DFT results

## the aqueous conversion of [RuO2(OH)(H2O)2]⁺ (trigonal bipyramidal, singlet) to [RuO(OH)3(H2O)2]⁺ (octahedral, singlet), balanced by liquid water
ωB97M-V/SMD//B3LYP-D4 with no outer waters results
remark: not checked against measurements; a closed shell was kept, though an open one is lower
standard Gibbs energy change at 25 °C: 19.2 kJ/mol

## aqueous conversion of [Zr(C2O4)2(H2O)4] (square antiprismatic, singlet, ligand bound by 4 carboxyl O) to [Zr(C2O4)2(H2O)5] (tricapped trigonal prismatic, singlet, ligand bound by 4 carboxyl O), balanced by liquid water; ligand, in any protonation state: oxalate
PBE0-D3(BJ)/SMD//B3LYP-D4 with no outer waters results
remark: not checked against measurements
standard Gibbs energy change at 25 °C: 38.5 kJ/mol